Simulation summary

## hexagonal boron nitride (0001) covered by ditantalum nitride (0001)
r2SCAN+rVV10 results
remark: this method failed a lab check: work of separation
work per unit area to separate the interface into two free surfaces: 0.74 J/m2

## amorphous Al0.9Si0.1O1.55 on single-layer molybdenum disulfide
dielectric-dependent PBE0 results
remark: a learned potential made the glass; this method failed its lab check
computed insulator bandgap Eg: 7.502 eV

## magnesium tantalate (100) covered by lead sulfide (100)
r2SCAN+rVV10 results
work per unit area to separate the interface into two free surfaces: 0.44 J/m2
shortest film–substrate distance: 2.38 Å
interface dipole potential: -1.40 eV

## Bi12GeO20(100) covered by Zr3GeO8(001)
r2SCAN+rVV10 results
work per unit area to separate the interface into two free surfaces: 1.17 J/m2
shortest film–substrate distance: 2.10 Å
interface dipole potential: 1.22 eV

## crystalline W3MoN4 on amorphous alumina, with 4.5 interfacial O atoms per nm²
r2SCAN results
remark: a learned potential made the glass; this method failed its lab check
EWF: 5.052 eV

## rhodium(III) sulfide (100) covered by trinickel phosphide (100)
r2SCAN+rVV10 results
shortest film–substrate distance: 2.11 Å
interface dipole potential: -0.27 eV

## indium monoselenide (0001) (P-6m2) covered by aluminum arsenide (111)A
r2SCAN+rVV10 results
work per unit area to separate the interface into two free surfaces: 0.42 J/m2
shortest film–substrate distance: 2.83 Å
interface dipole potential: 0.33 eV

## Ti2Pd in contact with germanium(110)
r2SCAN results
interfacial energy per unit area (γ_int): 0.08 J/m2